Calculated properties

KSn<sub>2</sub>Br<sub>5</sub> (I4/mcm); r2SCAN+rVV10; density 4.56 g/cm^3; energy above the convex hull of competing phases -15 meV atom⁻¹; cohesive energy 3.05 eV atom⁻¹
Ti<sub>10</sub>CoSnSb<sub>4</sub> (I422); r2SCAN meta-GGA; density 6.63 g/cm^3; energy above the convex hull of competing phases 12 meV atom⁻¹; cohesive energy 4.57 eV atom⁻¹; DOS at the Fermi level 0.73 per eV per atom
Hg<sub>19</sub>As<sub>10</sub>Br<sub>18</sub> (P-1); r2SCAN+rVV10; density 7.52 g/cm^3; energy above the convex hull of competing phases -4 meV atom⁻¹; cohesive energy 1.91 eV atom⁻¹
Co<sub>2</sub>Al<sub>9</sub> (P2<sub>1</sub>/c), no spin; r2SCAN+rVV10; density 3.72 g/cm^3; cohesive energy 4.25 eV atom⁻¹; DOS at the Fermi level 0.228 per eV per atom; vs experiment: Co2Al9 (monoclinic, P21/c): density 3.67 g/cm³, cohesive energy 3.88 eV per atom (derived from measured formation enthalpy and elemental cohesive energies)
Fe<sub>2</sub>IrSi (F-43m); r2SCAN meta-GGA; density 11.31 g/cm^3; energy above the convex hull of competing phases 29 meV atom⁻¹; cohesive energy 5.65 eV atom⁻¹; DOS at the Fermi level 0.41 per eV per atom
Cu<sub>2</sub>CdSnSe<sub>2</sub>S<sub>2</sub> (C2); r2SCAN meta-GGA; density 5.29 g/cm^3; energy above the convex hull of competing phases 17 meV atom⁻¹; cohesive energy 3.36 eV atom⁻¹
ScNi3Pt4 (I4/mmm); r2SCAN meta-GGA; density 14.85 g/cm^3; energy above the convex hull of competing phases 99 meV atom⁻¹; cohesive energy 5.59 eV atom⁻¹; DOS at the Fermi level 0.81 per eV per atom
Hg3O(AsO4) (P21/c); r2SCAN meta-GGA; density 8.76 g/cm^3; energy above the convex hull of competing phases -8 meV atom⁻¹; cohesive energy 2.85 eV atom⁻¹
Cr<sub>3</sub>Si<sub>4</sub> (I4/mmm); r2SCAN meta-GGA; density 5.49 g/cm^3; energy above the convex hull of competing phases 64 meV atom⁻¹; cohesive energy 4.35 eV atom⁻¹; DOS at the Fermi level 0.36 per eV per atom
ZrSi<sub>2</sub>O<sub>6</sub> (C2/c); r2SCAN+rVV10; density 3.53 g/cm^3; energy above the convex hull of competing phases 72 meV atom⁻¹; cohesive energy 6.87 eV atom⁻¹
TaNb<sub>2</sub>C<sub>2</sub> (Immm); r2SCAN meta-GGA; density 9.94 g/cm^3; energy above the convex hull of competing phases 42 meV atom⁻¹; cohesive energy 7.85 eV atom⁻¹; DOS at the Fermi level 0.34 per eV per atom
Ca<sub>7</sub>Ir<sub>16</sub>NbO<sub>48</sub> (C2/m); r2SCAN meta-GGA; density 7.78 g/cm^3; energy above the convex hull of competing phases 62 meV atom⁻¹; cohesive energy 5.17 eV atom⁻¹